DFT results

1. ordered Zn0.5Hg0.5S (space group Pmc2_1): MACE-MPA-0 (machine-learned potential) mixing enthalpy with respect to P63mc ZnS and P63mc HgS 12.24 meV atom⁻¹
2. Pd3Ag2Sb (space group P2/m): r2SCAN density of states within about 0.4 eV of the Fermi energy 0.365 states/eV per atom
3. Ta3W3B4 (space group C2), neutral B vacancy defect (VB) (site 3 of 3), supercell of 30 atoms: SOGGA11 density of states within about 0.4 eV of the Fermi energy 0.313 states/eV per atom
4. W7Ag (space group Cmmm), (100) face, 7.9 Å slab: PBEsol density of states within about 0.2 eV of the Fermi energy 0.820 states/eV per atom
5. Ca5Zn2Sb (space group Fmmm), neutral Ca vacancy (14-fold site), 32-atom cell: LDA density of states within about 0.4 eV of the Fermi energy 0.856 states/eV per atom
6. ordered In0.6Ga0.4N (space group Cm), Si substitutional on N (SiN) (site 2 of 5), sublattice concentration 1/15: PBEsol+D3 (remark: doubtful: the moment doesn't fit the electron count, so bands are partly filled on this k-mesh) calculated ε(lowest unoccupied) − ε(highest occupied) 0.000 eV
7. ordered Sn0.6Ge0.4S0.4Se1.6 (space group P-3m1), Cl substitutional on S (ClS), sublattice concentration 1/6: r²SCAN+D3(BJ) (remark: doubtful: it includes the strain energy of another functional's geometry) energy of substitution -0.06 eV
8. Na2MnH6 (space group Fm-3m): PBEsol total magnetic moment per atom 0.33 μB per atom
9. BaRh2F12 (space group P-1): r²SCAN+D3(BJ) lattice parameter a 4.872 Å, b 4.934 Å, c-axis length 8.817 Å, density 4.620 g/cm³, average nearest-neighbor distance ⟨dNN⟩ 1.921 Å, mean interlayer d-spacing 8.607 Å
10. TaAlB (space group Cmcm), (100) face, 8.2 Å slab: HISS electron work function 4.58 eV
11. β-indium monoselenide, Mo substitutional on Se (MoSe), sublattice concentration 1/16: BEEF-vdW total magnetic moment per cell 2 μ_B, maximum local spin moment 1.752 μ_B
12. CuGa2AsTe2, (100) thin film, around 10 Å in thickness, indices relative to the ordered structure's axes, outermost As exchanged for P: HISS calculated direct gap Eg,dir 0.661 eV